Computed values

formula; symmetry; system; theory; remark; result
BaCaSbBr; R-3m; neutral vacancy on the bromine sublattice, 32-atom host supercell, chemical potentials taken from the elemental phases; HSE06; doubtful: it includes the strain energy of another functional's geometry; formation energy 4.18 eV
Ge3SeTe2; P3m1; -; r²SCAN; -; volume 26.4 Å³/atom
AgZn4; I4/m; (110) slab, 13.0 Å slab; SCAN+rVV10; doubtful: it includes the strain energy of another functional's geometry; surface energy 1.29 J/m2
La6In2NO; Fm-3m; tin substituting for indium, 1 out of 8; HSE06; doubtful: it includes the strain energy of another functional's geometry; substitution energy -0.66 eV
TiV2Mo; Fm-3m; (110) surface, 8.6 Å film; GGA-PBEsol; -; density of states within about 0.2 eV of the Fermi level 1.635 states/eV per atom
MgFeCr3AlO8; R3m; -; r²SCAN; not the ground state; largest spin moment on one atom 3.436 μB
BaRhCu2; R3m; strontium substituting for barium, 1 out of 8; vdW-DF-cx; doubtful: it includes the strain energy of another functional's geometry; substitution energy -0.06 eV
SrCaRhGa; R3m; -; HSE06; -; calculated band gap 0.00 eV
Sr3ScTi2O9; P-3m1; -; AM05+U; -; density of states within about 0.4 eV of the Fermi level 0.412 states/eV per atom
thortveitite (scandium pyrosilicate); C2/m; bromine substituting for oxygen (site 3 of 3), 1 out of 21; GGA-PBEsol; -; substitution energy 6.42 eV
Fe6GaSi; P4/mmm; -; EV93; -; "density of states within about 0.4 eV of the Fermi level 0.814 states/eV per atom; spin polarisation near the Fermi level -24.64 %; largest spin moment on one atom 2.539 μB"
ZrHg; P4/mmm; -; GGA-PBEsol; -; "density of states within about 0.4 eV of the Fermi level 0.945 states/eV per atom; elastic constant C11 118.2 GPa; elastic constant C12 120.0 GPa; elastic constant C13 102.9 GPa; elastic constant C33 173.2 GPa; elastic constant C44 77.48 GPa"
RbKAuSb; Amm2; Si substituting for Sb (10-fold site), 1 in 8; MACE-MPA-0 (machine-learned potential); -; substitution energy 1.61 eV
InGa7P7As; Cm; neutral gallium antisite on the phosphorus site (site 1 of 4), 32-atom host supercell, chemical potentials taken from the elemental phases; r2SCAN+D4; -; formation energy 2.85 eV
alpha-trimagnesium dinitride; -; nickel substituting for magnesium, 1 out of 24; LDA; -; "net spin moment of the cell 1.999 μB; largest spin moment on one atom 1.215 μB"
BaSrZn2SiSn; P3m1; (11-20) slab, 6.7 Å slab; r2SCAN+SOC; -; work function 3.48 eV
Hf6PdRhCo2Cu2Al6; P-6; -; r²SCAN; -; formation energy -0.63 eV/atom
MoFe2B4; Immm; (001) slab, 18.8 Å slab; GGA-PBEsol; -; work function 4.67 eV
VIr3; P63/mmc; (0001) slab, 8.6 Å slab; r2SCAN+SOC; -; work function 5.47 eV
InGaBi2; I-42d; (110) surface, 9.2 Å film; HSE06; doubtful: it includes the strain energy of another functional's geometry; surface energy 0.32 J/m2
Rb2Pt3S4; Fmmm; (110) slab, 5.5 Å slab; SevenNet-0 (machine-learned potential); -; surface energy 0.56 J/m2
SrIrBN; P4/nmm; (100) slab, 16.9 Å slab; rMS-RPBEl; -; density of states within about 0.2 eV of the Fermi level 0.478 states/eV per atom
CdZnS2; Pmc21; (010) surface, 20.6 Å film; r2SCAN+D3(BJ); -; ionization energy 6.08 eV
Sr3TaNbO8; R3m; -; DD-RSH-CAM; -; calculated band gap 7.32 eV
nickel diphosphide; Pnnm; platinum substituting for nickel, 1 out of 8; BLYP; doubtful: it includes the strain energy of another functional's geometry; substitution energy -0.59 eV
Zr6C3O2; C2/m; neutral C vacancy (site 1 of 2), 33-atom cell; r²SCAN; -; density of states within about 0.4 eV of the Fermi level 0.361 states/eV per atom
Ce2Si7; Cmmm; tin substituting for silicon (4-fold site), 1 out of 28; r²SCAN; -; "lattice constant a 7.140 Å; lattice constant b 9.927 Å; lattice constant c 4.472 Å; mean distance from the doped site to its 4 nearest neighbours 2.725 Å; change in volume per atom 2.047 %"
In4Ga3As7; P1; neutral As-on-Ga antisite (site 2 of 3), 28-atom cell, from the pure elements; LDA; doubtful: it includes the strain energy of another functional's geometry; formation energy 1.76 eV
scheelite zirconium orthogermanate; -; -; rigid-ion Morse (force field); -; "shear modulus (Hill average) 116.5 GPa; Young's modulus (Hill average) 302.1 GPa; elastic constant C11 499.4 GPa; elastic constant C12 189.7 GPa; elastic constant C13 125.7 GPa; elastic constant C33 379.2 GPa"
TaNi7As2; I4/mmm; (100) slab, 7.3 Å slab; SOGGA; doubtful: it includes the strain energy of another functional's geometry; surface energy 1.97 J/m2
TiBi2; -; (101) film, about 9 Å thick, with As for the outermost Bi; GGA-PBEsol; -; "mean distance to the nearest neighbour 2.708 Å; height between the outermost atoms 6.688 Å; distance from a replaced site to the nearest atom of the rest of the film 2.505 Å"
Sr4Mg3Zn2; -; (110) thin film, ca. 8 Å thick, in the ordered crystal's own setting, outermost Zn sites occupied by In; HSE06; -; work function 2.84 eV